{"compound": "Pd3Ca2Sb(10-10)", "space_group": "P63/mmc, hexagonal", "system": "14.5 Å film", "method": "DFT (PBEsol)", "electron work function [eV]": 3.07}
{"compound": "InNaK2Br4", "space_group": "P2/m, monoclinic", "method": "DFT (r2SCAN)", "unit-cell edge length a [Å]": 7.867, "b [Å]": 4.569, "cell length c [Å]": 8.024}
{"compound": "Pb2SrF6", "space_group": "Immm, orthorhombic", "method": "r²SCAN+rVV10+SOC", "remark": "doubtful", "harmonic average of the effective mass of holes over crystal directions [mₑ]": 3.183}
{"compound": "IrCoNi2Al4", "space_group": "R-3m", "system": "Ru substituting for Ir, 1 in 4", "method": "PBEsol+DMFT", "largest local d moment surviving at long times in the paramagnet [μB]": 0.422, "maximum instantaneous local moment of a d shell [μB]": 1.355}
{"compound": "PbLi2GeSe4(100)", "space_group": "I-42m, tetragonal", "system": "10.3 Å film", "method": "hybrid DFT (HSE06)", "computed minimum direct band gap [eV]": 2.456}
{"compound": "Al3Ag2Sr", "space_group": "P6/mmm, hexagonal", "system": "Au on the Ag site (Au_Ag), 1 in 12", "method": "DFT (PBEsol)", "energy of substitution [eV]": -0.78}
{"compound": "Co3Rh2Ru2", "space_group": "R3m, rhombohedral", "method": "DFT (r2SCAN)", "magnetic moment per atom [μB per atom]": 0.98}
{"compound": "La4Ga2Al", "space_group": "R-3m", "system": "(10-11) surface, 13.3 Å film", "method": "hybrid DFT (HSE06)", "density of states within about 0.2 eV of the Fermi energy [states/eV per atom]": 0.585}
{"compound": "AlPtMg", "space_group": "Pnma, orthorhombic", "system": "neutral Mg monovacancy (V_Mg), 24-atom cell", "method": "DFT (LDA)", "density of states within about 0.4 eV of the Fermi energy [states/eV per atom]": 0.366}
{"compound": "Ti4Ru3Cu", "space_group": "Pmmm", "system": "Sc substituting for Ti (next to 4 Cu and 4 Ru), 1 in 16", "method": "hybrid DFT (HSE06)", "energy of substitution [eV]": 0.17}
{"compound": "ZnCu4Mg5", "space_group": "P4/mmm, tetragonal", "method": "DFT (PBEsol)", "formation enthalpy [eV atom⁻¹]": -0.07}
{"compound": "AlNb4C3 MAX phase", "method": "DFT (PBEsol)", "density of states within about 0.4 eV of the Fermi energy [states/eV per atom]": 0.310}
{"compound": "ScLuY2O6(11-20)", "space_group": "P-6m2, hexagonal", "system": "3.6 Å film", "method": "DFT (PBEsol)", "electron affinity [eV]": 2.11}
{"compound": "MoW3SSe7", "space_group": "Pm, monoclinic", "system": "neutral W monovacancy (V_W) (site 2 of 3), 24-atom cell, from the pure elements", "method": "hybrid DFT (HSE06)", "remark": "doubtful: it includes the strain energy of another functional's geometry", "formation energy [eV]": 5.41}
{"compound": "Cu4AgCa", "space_group": "I-4m2, tetragonal", "method": "SevenNet-0 (machine-learned potential)", "longitudinal sound velocity v_l (polycrystalline) [km/s]": 4.375, "v_t (polycrystal) [km/s]": 2.090, "θ_D from elastic constants [K]": 281.3}
{"compound": "W5V3", "space_group": "Im-3m, cubic", "method": "DFT (r2SCAN)", "formation enthalpy [eV atom⁻¹]": -0.09}